{"formula": "hafnium dioxide (HfO2)", "sg": "Pca2_1", "case": "F(O)–Sr(Hf) complex, charge 0, spin 1/2, on the O site with 3 Hf at a mean 2.10 Å, about C1 symmetry, nucleus: Sr with 7 O at 2.31 to 3.04 Å and 1 F at 2.44 Å, part of the defect, 2.33 Å from the atom with the most spin", "xc": "HSE06", "remark": "this charge is never the stable one; the electron may be partly the host's own", "⁸⁷Sr quadrupolar coupling constant CQ [MHz]": -72.2, "nuclear quadrupole coupling asymmetry η": 0.01, "net spin within the atom's Voronoi cell [electrons]": 0.022, "PAW-sphere s spin population of the atom [electrons]": 0.007, "p-orbital spin population in the atom's PAW sphere [electrons]": 0.013, "d-projected spin magnetization within the atom's PAW sphere [electrons]": 0.014}